Ga2HfO5 in Pnnm
functional: r²SCAN
volume per atom: 13.6 Å^3/atom

CaF2-type NiSi2 (331) surface, spin polarization neglected
functional: r²SCAN
work function φ: 4.80 eV
observed: NiSi2 (Fm-3m): work function 5.03 eV

SrBPO5 in P31
functional: HSE06
enthalpy of formation: -2.81 eV per atom

ZrNbSi2 in P21/m
functional: r²SCAN
volume per atom: 16.4 Å^3/atom

Fe2SBr2 in C2/m
functional: r²SCAN+rVV10
maximum on-site magnetic moment: 3.54 μ_B
magnetization: 0.00 T
unsigned degree of spin polarisation at E_F: 0.00 %
energy advantage of parallel spin alignment over the best alternative arrangement: -67 meV per magnetic atom

MnAl4C4 in P63/mmc, double counting: fixed, bands: r2scan, kelvin: 600
functional: r²SCAN+DMFT at 600 K with a fixed double counting
DMFT magnetic-ion character of the band-edge states (lesser of the two edge values, 0 if there is no gap or a broad band defines it): 0.00 %

MgMo2O7 in R-3
functional: HSE06
calculated smallest valence-to-conduction band separation at the same k-point: 5.46 eV

Rh3PtAl4 in P4/mmm
functional: r²SCAN
theoretical density: 9.39 g/cm^3
E_compound − E_competing phases: 40 meV atom⁻¹
cohesive energy E_c: 5.66 eV per atom
D(E_F): 0.28 per eV per atom

Mo2Re2H3 in P3m1
functional: r²SCAN
enthalpy of formation: 0.09 eV per atom

Y2MoO5(O2) in P21/c, spin polarization neglected
functional: r²SCAN+rVV10
enthalpy of formation: -2.78 eV per atom

ZrCoNi4 in P63mc
functional: r²SCAN
enthalpy of formation: -0.25 eV per atom

Tl2InTaS5 in P-1
functional: r²SCAN
calculated energy band gap: 2.44 eV

Ba3RhNb4O15 in P4/mbm
functional: r²SCAN
enthalpy of formation: -2.83 eV per atom

Au4MoO4 in P21/c
functional: r²SCAN
theoretical density: 11.85 g/cm^3
E_compound − E_competing phases: 42 meV atom⁻¹
cohesive energy E_c: 4.31 eV per atom
D(E_F): 0.22 per eV per atom

ZnRuF7 in C2/m
functional: r²SCAN+rVV10
volume per atom: 12.5 Å^3/atom

Cu2ZnGe2 in Cmmm
functional: r²SCAN
volume per atom: 16.4 Å^3/atom

PbAu2O5 in P1
functional: r²SCAN+rVV10
volume per atom: 14.5 Å^3/atom

Sr3As4O12I2 in R-3
functional: r²SCAN+rVV10
net magnetization: 0.00 μB/atom

LiSbBr4 (111) surface in P2/m
functional: r²SCAN+rVV10
surface formation energy: 0.18 J m⁻²

YMoN2 in Pnma
functional: the learned potential PET-MAD, at its own relaxed structure and not DFT's
MLIP-relaxed volume: 12.13 Å^3/atom
ML-potential energy of formation for structures optimised with the same potential: -1.293 eV per atom
energy relative to competing phases from a machine-learning potential at its own optimized geometries: -39 meV atom⁻¹

Cu2RuO5 in C2/c
functional: r²SCAN
maximum on-site magnetic moment: 0.69 μ_B
magnetization: 0.00 T

Sc2Sn in P-62m
functional: the RPA on formation and cohesion (on r²SCAN's orbitals)
remark: from white Sn
E_f (RPA): -0.53 eV per atom

Nb2VTe4 in P21/m
functional: r²SCAN+rVV10
maximum on-site magnetic moment: 2.09 μ_B
magnetization: 0.00 T
unsigned degree of spin polarisation at E_F: 0.00 %
energy advantage of parallel spin alignment over the best alternative arrangement: -85 meV per magnetic atom

TlIn3S5 in C2/m
functional: r²SCAN
hole effective mass in the heaviest direction: 5.63 m0
splitting between the top two valence bands at the VBM: 0.33 eV
minimum splitting between the top two valence bands near the VBM: 0.04 eV
splitting between the spin-up and spin-down valence band maxima: 0.00 eV